First-principles data

* adsorbate-free Ru(0001) against non-crystalline Si<sub>3</sub>N<sub>4</sub> with 4.3 NH<sub>2</sub> and 4.3 NH per square nanometre, initial uptake of tetrakis(dimethylamido)titanium after the inhibitor acetylacetone (enol) (100 Pa; a layer with a one-molecule gap in each cell wherever it stays), p<sub>precursor</sub> = 10 Pa: transition-state theory on r2SCAN+rVV10 (no better than guessing on published processes) (remark: this method missed its lab check on sticking probabilities; first steps on ideal surfaces, not a film's selectivity; one patch of a glass that a learned potential made; the slab has a lower form; this approach missed its lab check on selectivity; uptake on Ru(0001) may be too high) log10 of the Ru(0001)/Si<sub>3</sub>N<sub>4</sub> uptake rate ratio at 150 °C 3.3, log10 of the Ru(0001)/Si<sub>3</sub>N<sub>4</sub> uptake rate ratio at 250 °C 3.8, log10 of the Ru(0001)/Si<sub>3</sub>N<sub>4</sub> uptake rate ratio at 350 °C 3.0